Simulation summary

RPBE//r2SCAN+rVV10 gives the ligand transfer F* + BF2Cl → Cl* + BF3, which hands Cl to a top Li atom (originally bonded to 5 F) on (100)-oriented LiF surface (1.18 nm² supercell) (remark: not checked against measurements) an adsorption energy before reaction (negative if bound) of -0.13 eV, a reaction energy (from the separated reactants to the adsorbed products, before desorption) of 0.89 eV and a reaction energy (from the separated reactants to the separated products, in the surface's lowest form found) of -0.10 eV. rev-vdW-DF2//r2SCAN+rVV10 predicts that the etch step (*Si)(*SiH)SiBr2 + HBr(g) → (*SiH)SiBr3 + *SiH (HBr breaking the Si-Si back bond; once the site has reacted with 1 HBr) on H-terminated Si(110) (one H per surface Si atom) (cell area 1.25 nm²) (remark: not checked against measurements) has an adsorption energy before reaction (negative if bound) of -0.28 eV and a reaction energy (from the separated reactants to the product) of -2.02 eV. RPBE//r2SCAN+rVV10 gives the etch step CH2F2(g) → CH2F (on 1 O and 1 Sn) + F (on 1 Sn) (CH2F2 breaking its C-F bond) on bare rutile SnO2(110) (1.29 nm² cell) (remark: not checked against measurements; sensitive to the slab's thickness) an adsorption energy before reaction (negative if bound) of -0.02 eV and a reaction energy (from the separated reactants to the product) of -1.19 eV. HSE06-D3(BJ)//r2SCAN+rVV10 with a ωB97M-V cluster correction predicts that the etch step (*O)3SiF + HCl(g) → (*O)2SiClF + *OH (HCl breaking the Si-O back bond) on α-quartz SiO2(10-10) at 7.6 vicinal silanol groups/nm² (cell area 1.31 nm²) (remark: not checked against measurements) has an adsorption energy before reaction (negative if bound) of -0.50 eV and a reaction energy (from the separated reactants to the product) of 0.26 eV. RPBE//r2SCAN+rVV10 predicts that the etch step CH3Cl(g) → CH3 (near the surface, with no covalent bond to it) + Cl (on 3 Mo) (CH3Cl breaking its C-Cl bond) on single-layer MoS2 with one upper-sublayer S vacancy per 16 upper-sublayer S atoms (cell area 1.40 nm²) (remark: not checked against measurements) has an adsorption energy before reaction (negative if bound) of 0.14 eV, a reaction energy (from the separated reactants to the product) of 1.43 eV and an energy of the same dissociation (from the separated reactants to its lowest product found, which may be bonded otherwise than in the equation) of 1.10 eV. HSE06-D3(BJ)//r2SCAN+rVV10 predicts that the reaction Ga(CH3)3(g) → Ga(CH3)2* + CH3* (dissociative adsorption; Ga(CH3)2 goes to the As atom and CH3 to the Ga atom) at two bonded surface atoms (bare Ga and bare As) on clean (110)-oriented In0.5Ga0.5As surface (1.46 nm² supercell) (remark: not checked against measurements; one random arrangement of the alloy) has an adsorption energy before reaction (negative if bound) of -1.20 eV and a reaction energy (from the separated reactants to the product) of -1.56 eV. r2SCAN+rVV10 gives the etch step (*N)(*O)2Si(NH2) + H2O(g) → (*N)(*O)2Si(OH) + NH3(g) (H2O replacing NH2) on amorphous Si2N2O surface with 1.7 NH2/nm², 3.4 OH/nm² and 3.4 NH/nm² (cleavage of the 1.71 Å bond of the Si initially coordinated by O at 1.63 and 1.64 Å and N at 1.71 and 1.72 Å, cell area 1.18 nm²) (remark: not checked against measurements; one patch of a glass that a learned potential made; one site of one small amorphous model; the surface is metastable, as it has a lower form) an adsorption energy before reaction (negative if bound) of -0.91 eV and a reaction energy (from the separated reactants to the separated products, at the best site found) of -0.50 eV. rev-vdW-DF2//r2SCAN+rVV10 predicts that the reaction H2 → H* + H* (dissociative adsorption) on GaAs(110) clean surface (1.35 nm² supercell) (remark: not checked against measurements) has an adsorption energy before reaction (negative if bound) of -0.05 eV, a reaction energy (from the separated reactants to the product) of 0.49 eV and a reaction energy (from the separated reactants to the product, at the best site found) of 0.00 eV. HSE06-D3(BJ)//r2SCAN+rVV10 gives the etch step (*Ge)(*GeF)2GeF + H2O(g) → (*Ge)(*GeF)2Ge(OH) + HF(g) (H2O replacing F) on F-terminated Ge(110) (one F per surface Ge atom) (cell area 1.36 nm²) (remark: not checked against measurements) an adsorption energy before reaction (negative if bound) of -0.48 eV, a reaction energy (from the separated reactants to the separated products) of 0.01 eV, a reaction energy (from the separated reactants to the adsorbed products, before desorption) of -0.12 eV and a desorption energy of the gaseous product of 0.12 eV. RPBE//r2SCAN+rVV10 gives the reaction O-H* + SiH3(NiPr2) → O-SiH3* + HNiPr2 (first ligand exchange) on hydroxylated anatase TiO2(001) with 4.7 terminal OH/nm² (1.28 nm² supercell) (remark: not checked against measurements) an adsorption energy before reaction (negative if bound) of 0.19 eV, a reaction energy (from the separated reactants to the separated products) of -0.68 eV, a reaction energy (from the separated reactants to the adsorbed products, before desorption) of -0.18 eV and a desorption energy of the gaseous product of -0.50 eV. RPBE//r2SCAN+rVV10 predicts that the reaction NH3(g) + CH3* → NH2* + CH4(g) (exchange with a surface group; the molecule's H atom bonds to the surface group's C atom, and the rest of the molecule stays on the surface) at a surface Ga atom on otherwise uncovered (10-10) GaN at a lateral lattice strain of +1.5% (H bonded to a neighbouring N, A = 1.35 nm² per cell) (remark: not checked against measurements) has an adsorption energy before reaction (negative if bound) of -0.96 eV, a reaction energy (from the separated reactants to the separated products) of -0.36 eV and a reaction energy (from the separated reactants to the adsorbed products, before desorption) of 0.26 eV. r2SCAN+rVV10 gives the reaction O-H* + SiH2Cl2 → O-SiH2Cl* + HCl (first ligand exchange) on hydroxylated β-Ga2O3(010) (5.8 terminal OH nm⁻², 5.8 bridging OH nm⁻²) (cell area 1.37 nm²) (remark: not checked against measurements; includes a rearrangement of the surface; other bonds change too) an adsorption energy before reaction (negative if bound) of -1.05 eV. HSE06-D3(BJ)//r2SCAN+rVV10 gives the etch step CF4(g) → CF3 (on 1 C) + F (on 1 C) (CF4 breaking its C-F bond) on bare diamond(100) with symmetric dimers (2×1) (cell area 1.01 nm²) (remark: not checked against measurements; r2SCAN+rVV10's magnetism here may be an artefact) an adsorption energy before reaction (negative if bound) of -0.14 eV and a reaction energy (from the separated reactants to the product) of -2.09 eV. HSE06-D3(BJ)//r2SCAN+rVV10 with a CCSD(T) cluster correction gives the reaction N-SiH2(SiH3)* + NH3 → N-SiH2(NH2)* + SiH4 (co-reactant's ligand exchange; following N-H* + Si3H8 → N-SiH2(SiH3)* + SiH4; the grafted Si is bonded to one NH of the surface) on β-Si3N4(0001) surface with 6.0 NH2/nm² and 6.0 NH/nm² (cell area 1.50 nm²) (remark: not checked against measurements) an adsorption energy before reaction (negative if bound) of -0.33 eV, a reaction energy (from the separated reactants to the separated products) of -0.59 eV, a reaction energy (from the separated reactants to the adsorbed products, before desorption) of -0.82 eV and a desorption energy of the gaseous product of 0.23 eV. HSE06-D3(BJ)//r2SCAN+rVV10 predicts that the etch step Cl2(g) → Cl (on a further Ge) + Cl (on a further Si), with the surface's Si-Ge parted (the first reaction of Cl2 near the Si-Ge dimer bond of (*Ge)2(*GeH)SiH) on Si0.5Ge0.5(100) 2×1 with a single H bonded to each dimer atom (near the site: one Ge atom starts bonded to H at 1.54, Si at 2.40, Si at 2.41, Si at 2.44 Å, 1.22 nm² cell) (remark: not checked against measurements; one random arrangement of the alloy) has an adsorption energy before reaction (negative if bound) of -0.24 eV and a reaction energy (from the separated reactants to the product) of -3.27 eV. HSE06-D3(BJ)//r2SCAN+rVV10 gives the ligand transfer Cl* + HI → I* + HCl, which hands I to a top Cu atom (originally bonded to 3 Cl) on (110)-oriented CuCl surface (1.60 nm² supercell) (remark: not checked against measurements; the whole slab distorted, so it may not be the real surface) an adsorption energy before reaction (negative if bound) of -0.56 eV, a reaction energy (from the separated reactants to the separated products) of -0.65 eV, a reaction energy (from the separated reactants to the adsorbed products, before desorption) of -0.22 eV and a reaction energy (from the separated reactants to the separated products, in the surface's lowest form found) of -0.68 eV. rev-vdW-DF2//r2SCAN+rVV10 gives the etch step SOCl2(g) → Cl (on 1 Zn) + SOCl (on 1 S) (SOCl2 breaking its S-Cl bond) on clean zincblende ZnS(110) (1.22 nm² supercell) (remark: not checked against measurements) an adsorption energy before reaction (negative if bound) of -0.60 eV and a reaction energy (from the separated reactants to the product) of -0.42 eV. rev-vdW-DF2//r2SCAN+rVV10 gives the reaction O-ZnCl* + H2O → O-Zn(OH)* + HCl (co-reactant's ligand exchange; following O-H* + ZnCl2 → O-ZnCl* + HCl; the grafted Zn is bonded to one O and one OH of the surface) on a-InGaZnO4 slab with a surface OH concentration of 6.9 per nm² (cell area 1.16 nm²) (remark: not checked against measurements; one patch of a glass that a learned potential made) an adsorption energy before reaction (negative if bound) of -0.97 eV, a reaction energy (from the separated reactants to the separated products) of 1.39 eV and a reaction energy (from the separated reactants to the separated products, at the best site found) of 0.74 eV. HSE06-D3(BJ)//r2SCAN+rVV10 predicts that the reaction O-H* + TaCl5 → O-TaCl4* + HCl (first ligand exchange) on amorphous HfO2 with 6.7 OH groups per square nanometer (1.19 nm² supercell) (remark: not checked against measurements; one patch of a glass that a learned potential made; other bonds change too) has an adsorption energy before reaction (negative if bound) of -2.63 eV. HSE06-D3(BJ)//r2SCAN+rVV10 predicts that the reaction AlMe2(OiPr) → AlMe(OiPr)* + Me* (dissociative adsorption) on clean (-111) face of m-ZrO2 (cell area 1.33 nm²) (remark: not checked against measurements) has an adsorption energy before reaction (negative if bound) of -3.47 eV, a reaction energy (from the separated reactants to the product) of -3.20 eV and a reaction energy (from the separated reactants to the product, at the best site found) of -3.28 eV. r2SCAN+rVV10 predicts that the reaction O-H* + ZnEt2 → O-ZnEt* + C2H6 (first ligand exchange) on AlN(10-10) with OH and H coadsorbed on all surface Al and N sites, respectively (one per site) (cell area 0.93 nm²) (remark: not checked against measurements) has an adsorption energy before reaction (negative if bound) of -0.98 eV, a reaction energy (from the separated reactants to the separated products) of -1.48 eV, a reaction energy (from the separated reactants to the adsorbed products, before desorption) of -1.79 eV and a desorption energy of the gaseous product of 0.31 eV. ωB97M-V//r2SCAN+rVV10 gives the ligand transfer F* + HBr → Br* + HF, which hands Br to a top Zr atom (originally bonded to 6 F) on beta-ZrF4 (100) (1.54 nm² supercell) (remark: not checked against measurements) an adsorption energy before reaction (negative if bound) of -0.58 eV, a reaction energy (from the separated reactants to the separated products) of 0.27 eV, a reaction energy (from the separated reactants to the adsorbed products, before desorption) of -0.20 eV and a desorption energy of the gaseous product of 0.47 eV. RPBE//r2SCAN+rVV10 predicts that the reaction Ga(C2H5)3(g) → Ga(C2H5)2* + C2H5* (dissociative adsorption; Ga(C2H5)2 goes to the P atom and C2H5 to the In atom) at two bonded surface atoms (bare In and bare P) on clean (2×2)-reconstructed InP(111)A surface (1.80 nm² supercell) (remark: not checked against measurements) has an adsorption energy before reaction (negative if bound) of 0.39 eV and a reaction energy (from the separated reactants to the product) of -0.08 eV. RPBE//r2SCAN+rVV10 gives the reaction O-H* + WF6 → O-WF5* + HF (first ligand exchange) on hydroxylated (0001) surface of hexagonal La2O3 with 10.0 OH groups per nm² (1.20 nm² supercell) (remark: not checked against measurements; a more strongly bound state lies off this path; other bonds change too) an adsorption energy before reaction (negative if bound) of -1.55 eV.